Calculated properties

| Compound | Space group | System | Theory | Remark | Result |
|---|---|---|---|---|---|
| hydrolytic cleavage of the Si–N bond in water, aided by H3PO4, at a SiH-NH vertex of the otherwise H-capped Si4(NH)6 cage used to model silicon nitride | - | 3 extra explicit H2O, [etchant] = 1 M, associative pathway | ωB97M-V/SMD//B3LYP-D4 | this method missed its lab check; rough, as its top isn't a saddle; ωB97M-V's Si-N barriers are far below those from measured etch rates | gas-phase electronic term ΔE‡_gas of the Gibbs energy of activation at 25 °C 18.7 kJ mol⁻¹; continuum solvation component of the Gibbs free energy barrier at 25 °C -2.5 kJ mol⁻¹; zero-point vibrational energy (ZPVE) contribution to the Gibbs energy of activation at 25 °C -1.2 kJ mol⁻¹; thermal enthalpy term ΔH‡_therm of the Gibbs energy of activation at 25 °C -0.6 kJ mol⁻¹; −TΔ‡S (25 °C) 1.6 kJ mol⁻¹ |
| amorphous WO3 slab with a surface OH density of 4.1 per nm², modeling the native oxide on tungsten | - | reaction pyridine → C5H5N(H)* (in which the surface's O-H bond parts, with what it took from the surface in brackets), surface cell area 1.46 nm², p = 10 Pa | transition-state theory on rev-vdW-DF2//r2SCAN+rVV10 | this method missed its lab check on sticking probabilities; no saddle was found; one patch of a glass that a learned potential made | log10(forward TOF / s⁻¹) at 250 °C, without the back reaction 4.4 |
| cubic boron arsenide | F-43m, No. 216 | substitutional W impurity at the B site, net charge -1, off-centre W in the optimised geometry, akin to an interstitial with an adjacent vacancy, scattering by mobile carriers omitted | PBEsol (partly with r2SCAN force constants) + T-matrix and Boltzmann transport | the same calculation in r2SCAN missed its lab check on dopants that give free carriers; rough, as its electronic state depends on the k-points; sensitive to a small gap between the defect's levels | number density of defects degrading the 300 K lattice thermal conductivity by 10% 2.1e+17 cm⁻³; number density of defects degrading the 300 K lattice thermal conductivity by 50% 2e+18 cm⁻³ |
| an extra Sn atom in amorphous W2C | - | relaxed from the largest voids, mean over sites | DFT (r2SCAN) | a learned potential made the glass | Bader charge of Sn at its equilibrium site 0.22 e; Bader volume of Sn at its equilibrium site 16.9 Å^3; atomic magnetic moment of Sn at a local energy minimum 0.0 μ_B; nearest-neighbor distance of Sn in the relaxed structure 2.46 angstrom |
| 2H-aluminum nitride | - | substitutional Ba impurity at the Al site, [defect] = 1×10²⁰ cm⁻³, q = -1, ignoring scattering from mobile carriers | PBEsol (partly with r2SCAN force constants) + T-matrix and Boltzmann transport | the same calculation in r2SCAN missed its lab check on dopants that give free carriers; the defect's scattering is probably a little low; from a small supercell, whose images affect the defect strongly | 300 K lattice thermal conductivity k_⊥c 89.6 W/m-K; phonon thermal conductivity parallel to the c-axis at T = 300 K 95.8 W/m-K |
| bare NiAl(110) | - | C atom (in C6H18N3Si; bonded to 3 H and N; one of 6 alike) of reacted SiH(NMe2)3 (split into C6H18N3Si (on Al and Ni) and H (on Ni)), coverage 1.08 per nm² | r2SCAN ΔSCF on r2SCAN+rVV10 geometries | not checked against measurements; other products may be lower | initial-state part of the C 1s shift (relative to C bonded to 3 H and N in gaseous SiH(NMe2)3, after adding the adsorbate-free surface's work function) 1.67 eV |
| gas-phase dissociative ionization e⁻ + Sc(SiMe3)Cl2 → Sc(SiMe3)Cl⁺ (rearranged) + Cl + 2 e⁻ | - | - | r2SCAN-D4//ωB97X-D3(BJ) | not checked against measurements | thermochemical threshold at 0 K 10.98 eV |
| CoSi2 (cobalt disilicide) | Fm-3m, No. 225 | substitutional Mo impurity at the Si site | DFT (r2SCAN) | not checked against measurements | defect formation energy of dissolved Mo, chemical potentials fixed by bulk Mo and bulk Si 0.71 eV |
| isolated Pd⁰–Pt⁰ atom pair | - | lowest-lying state found, measured from the free-atom dissociation limit | scalar-relativistic LDA | not checked against measurements | pair interaction energy at an interatomic distance of 0.9 Å 427.5 eV; pair interaction energy at an interatomic distance of 1 Å 260.6 eV |
| gas-phase reaction ZnMePh → ZnMe + Ph | - | - | CCSD(T)//PBE0-D3(BJ) | not checked against measurements | ΔH_diss(298 K) of the bond 361.6 kJ mol⁻¹ |
| dissociative electron attachment to gas-phase AlH3(NH3) giving AlH2(NH3)⁻ (a weakly bound complex of fragments) + H | - | - | ωB97M-V//ωB97X-D3(BJ) | not checked against measurements | thermochemical threshold at 0 K 3.40 eV |
| atomic C adlayer on Ni(111) | - | 0.85 nm² of surface per periodic cell | rev-vdW-DF2 | not checked against measurements; the surface itself rearranges | mean formation energy per adsorbate at 9.4 per nm², against CH4(g) and H2(g) 1.58 eV |
| amorphous InGaZnO4 with a low mass density of 4.75 g cm⁻³ | - | O atom (bonded to 1 In, 1 Ga and 1 Zn at 1.83 to 2.09 Å), defect-free quenched configuration #2 | LAK on r2SCAN geometries | such values missed their lab check; a learned potential made the glass | ¹⁷O quadrupolar coupling constant C_Q 4.55 MHz |
| reaction Ti(CH3)Cl3(g) + 21/4 SiH3Cl(g) → TiSi2(s) + SiCl3CH3(g) + 3/4 SiHCl3(g) + 3/2 SiCl2(g) + 15/2 H2(g) | - | - | optB88-vdW//rev-vdW-DF2 | this method missed its lab check, putting depositions too far uphill | ΔE_el for the reaction 0.90 eV; reaction Gibbs energy at 200 °C with all gaseous species at partial pressures of 1 bar -1.43 eV; reaction Gibbs energy at 300 °C with all gaseous species at partial pressures of 1 bar -1.86 eV; reaction Gibbs energy at 400 °C with all gaseous species at partial pressures of 1 bar -2.31 eV |
| MgO (magnesia) | Fm-3m, No. 225 | substitutional C impurity at the O site, net charge +4, off-centre C in the optimised geometry, akin to an interstitial with an adjacent vacancy, scattering by mobile carriers omitted | PBEsol (partly with r2SCAN force constants) + T-matrix and Boltzmann transport | the same calculation in r2SCAN missed its lab check on dopants that give free carriers; the defect's scattering is probably a little low | k_L (300 K, defect conc. 1e17 cm⁻³) 54.2 W/m-K; phononic thermal conductivity at 300 K with 1 × 10¹⁸ defects per cubic centimeter 53.7 W/m-K; κ_L at 300 K with 1 × 10¹⁹ defects/cm³ 49.7 W/m-K; lattice thermal conductivity (LTC) with 1 × 10^20 defects/cm^3 at T = 300 K 31.8 W/m-K; κ_ph (T = 300 K, n_def = 1 × 10²¹ cm⁻³) 12.3 W/m-K |
| amorphous 1:1:4 indium-gallium-zinc oxide | - | Ga atom (neighbours O at 1.85, 1.85 and 1.87 Å; nearest metal Zn at 3.07 Å; 1.76 Å from the defect) with the most spin in its sphere at an O vacancy (charge +1; the missing O was bonded to 1 Ga and 2 Zn; nearest metals Ga at 1.8 Å, Zn at 2.0 Å, Zn at 2.3 Å, Zn at 3.1 Å and Zn at 3.1 Å) | LAK on r2SCAN geometries | a learned potential made the glass; this form is never the stable one in HSE06 | N_s↑ − N_s↓ in the atom's PAW sphere 0.106 electrons; p-electron spin moment of the atom within its PAW sphere 0.106 electrons; net spin of d character in the atom's projector augmented-wave sphere 0.004 electrons |
| oxygen vacancy in 2:1:1 amorphous In-Ga-Zn oxide (In:Ga:Zn cation ratio) | - | mean over sites, E_F = E_c, versus ½O2 | HISS | a learned potential made the glass; not checked against measurements | E_f (q = +2) 4.02 eV |
| AlCl3 adsorbed on β-Si3N4(0001) with 6.0 Cl and 6.0 NH per nm² | - | coverage 0.67 per nm², intact | r2SCAN+rVV10 | - | energy cost of deforming the surface to its adsorbed geometry 0.09 eV; deformation energy of the adsorbate 0.16 eV; adsorbate-slab interaction energy, excluding deformation energies -0.74 eV; change in nonlocal dispersion energy on adsorption -0.26 eV; change in zero-point energy upon adsorption 0.02 eV; highest harmonic wavenumber of the adsorbate 590 cm^-1 |
| gaseous NbF3Cl2 | - | name: dichlorotrifluoroniobium | binary-encounter-Bethe (BEB) theory on Hartree-Fock orbitals with an ωB97M-V threshold | not checked against measurements; Hartree-Fock's electronic state may differ from DFT's | k_ion (Maxwellian electrons, k_BT = 2 eV) 7.2e-17 m³/s; k_ion (Maxwellian electrons, k_BT = 3 eV) 9.3e-16 m³/s; k_ion (Maxwellian electrons, k_BT = 5 eV) 8.7e-15 m³/s; k_ion (Maxwellian electrons, k_BT = 10 eV) 5.9e-14 m³/s |
| first intermediate in the aqueous cleavage of the Si-N bond of Si(NH2)3-NHSiH3 (a cluster model of silicon nitride) by OH⁻ with N(CH3)4⁺ | - | 3 further explicit waters, etchant at 1 mol/L, its parts already together, associative path; at this point: adduct | ωB97M-V/SMD//B3LYP-D4 | - | Wiberg bond index of the Si–N bond to the leaving group 0.70; IAO net charge q(Si) of the central atom 1.70 e; intrinsic atomic orbital (IAO) charge of the departing nitrogen -1.17 e; Wiberg bond index of the newly formed Si–O bond 0.50 |
| TaN | P-6m2 | free-standing 0.75 nm diameter [2-1-10] nanowire, 12 atoms per repeat, as Ta6N6 | DFT (r2SCAN) | magnetic here, unlike the bulk, perhaps spuriously; functionals differ widely on its moments | max. site magnetic moment 0.79 μ_B; lowest signed atom-resolved magnetic moment (positive along the largest moment) -0.08 μ_B; summed site magnetic moments Σm_i per 12-atom cell 1.00 μ_B |
| TiN (100), bare | - | reaction [C4H9S]* + Mo(C6H6)2 → [C4H9S]Mo(C6H6)* + C6H6 at a full inhibitor layer of butanethiol (bound by BuSH → C4H9S* + ½ H2; 5.6 per nm²), cell footprint 1.78 nm² | r2SCAN+rVV10 | not checked against measurements; a structure isn't fully relaxed; from a constrained structure, not a true saddle; its electronic state is in doubt; the reference layer relaxed to a lower form | E_TS relative to the separated reactants 5.25 eV |
| quartz (silicon dioxide) | P3221, No. 154 | substitutional Pd impurity at the Si site, spin-polarized, total moment 1 μB at charge state -1 and 0 μB at charge state -2, not the lowest-energy structure but a metastable one at charge state -1 | DFT (r2SCAN) | a lower state was found; such barriers missed their lab check, and real ones can be far lower | height of the crossing point above the initial-state minimum in the configuration coordinate diagram, electron capture at q = -1 0.42 eV; non-radiative electron-capture barrier by Marcus theory, starting from charge state -1 0.32 eV; Marcus barrier for hole capture in charge state -2 2.19 eV |
| interstitial H near the interface of Al2O3 on 4H-SiC(0001) | - | 2.5 Å into the 4H-SiC from interface 1, the Si face, (0001), of 4H-SiC against Al2O3, bonded to 1 C + 1 Si at charge +1, bonded to 3 Si at charge -1 | TASK | one site in one model; a metastable level in HSE06; its depth differs with its charge; the same calculation in HSE06 missed its lab check | E(+1/0) − E_V in terms of the 4H-SiC valence band edge 2.61 eV |